Simulation summary

HfZrO4 (space group Pc), Sc on Hf's site next to Y on Hf's site, polar orthorhombic phase, Hf and Zr in alternate (001) planes, charge -1, spin 1/2, about C1 symmetry, nucleus: Sc with 7 O at 2.05 to 2.32 Å, part of the defect, 2.05 Å from the atom with the most spin / hybrid DFT (HSE06) (remark: transition-metal guests' couplings missed their lab check; this charge is never the stable one) / A(⁴⁵Sc) principal value of smallest magnitude: -18.1 MHz / ⁴⁵Sc A-tensor principal component of intermediate magnitude: -19.4 MHz / largest-magnitude principal value of the ⁴⁵Sc hyperfine tensor: -20.2 MHz / core-polarisation contribution to A_iso(⁴⁵Sc): 2.44 MHz